First-principles data

Within GGA-PBEsol, the (100) surface of Sr4Sn2Bi5 in P2/m (16.0 Å film) is found to have a work function of 4.06 eV. The (110) surface of Mg3Zn2In in P4/mmm (6.9 Å film) was studied in PBEsol+D3 (remark: doubtful: the cells may differ in a second way, such as a distortion that only some of them made, so their differences needn't come from the stated change), where its work function equals 4.03 eV.